Computed values

At the PBE level, the CdAl5 (001) surface in P2/m (t_film = 14.4 Å) shows a DOS near EF (about ±0.2 eV) of 0.410 states/eV per atom.

At the PET-OMAD-S (machine-learned potential) level, HgMg5S4Se2 in Cm shows a ΘD (elastic) of 238.3 K.